First-principles data

TiRhZn (P3̄m1, no. 164), (112̄0) surface, t_film = 4.3 Å
functional: PBEsol
work function: 4.11 eV

V8Ir (I4/mmm)
functional: SevenNet-l3i5 (machine-learned potential)
shear modulus (Hill average): 48.08 GPa
Young's modulus (Hill average): 132.8 GPa
elastic constant C11: 232.2 GPa
elastic constant C12: 161.0 GPa
elastic constant C13: 163.2 GPa
elastic constant C33: 239.7 GPa